First-principles data

According to DFT (PBEsol), TaZr2C (Cmmm) (on the lattice of TaTi2C) has a bulk modulus of 285 GPa.

At the DFT (PBEsol) level, Ni5Sn2 (P4/mmm) (on the lattice of Pt5Sn2) shows a mean distance to the nearest neighbour of 2.702 Å and a mean distance from the Ni site to its first shell of neighbours of 2.759 Å.

According to r²SCAN+D3(BJ), C₅₁H₃₃Cl₃O₄S₄ (P1) (at 2 GPa) (remark: doubtful: the cell isn't fully relaxed) has a hole mass (harmonic mean over directions) of 3.827 m_e.

At the DFT (PBEsol) level, Mn₂Fe₃Al₄ (P3̄m1) shows a bulk modulus of 161 GPa.

According to DFT (r2SCAN), Ba₄SrMgN₂Bi₂ (Cmmm) has a shear modulus (Hill average) of 29.61 GPa, a Young's modulus (Hill average) of 71.90 GPa, a Poisson's ratio (Hill average) of 0.214, a longitudinal speed of sound in a polycrystal of 3.688 km/s, a transverse speed of sound in a polycrystal of 2.224 km/s and an elastic Debye temperature of 233.8 K.

At the r²SCAN+rVV10 level, GeBi₂Te₄ (R3m) (R3m order with 20% unlike pairs) shows a density of 7.261 g/cm³ and a mean distance to the nearest neighbour of 3.019 Å. Measurements on GeBi2Te4 (hexagonal, R-3m) find a density of 7.54 g/cm³.

At the PBEsol+D3(BJ) level, InGa7Se7S (P3m1) (+1% biaxial strain in the (0001) plane) shows a calculated band gap of 0.65 eV.

According to DFT-LDA, Nb3VSe10 (Pm) (+2% biaxial strain in the (001) plane) has a calculated band gap of 0.00 eV.

According to PBEsol+D3(BJ), BaLaS2Br (P4/nmm) has a density of states within about 0.2 eV of the Fermi level of 0.195 states/eV per atom.

According to DFT (r2SCAN), YAlGeO₅ (Pbam) (+3.38% shear strain between [100] and [001]) has an energy relative to the unstrained cell of 4.297 meV/atom and a shear stress of 3.828 GPa.

At the DFT-LDA level, CsK₂TlCl₄ (P2/m) (+0.5% biaxial strain in the (010) plane) shows a hole mass (harmonic mean over directions) of 1.388 m_e, an energy relative to the unstrained cell of 0.056 meV/atom and a mean in-plane stress, positive in tension of 0.186 GPa.

At the DFT (r2SCAN) level, ordered La₂Ru₂Al₀.₅Ga₀.₅ (C2) shows a shortest distance from Ru to its first shell of neighbours of 2.578 Å and a longest distance from Ru to its first shell of neighbours of 3.234 Å.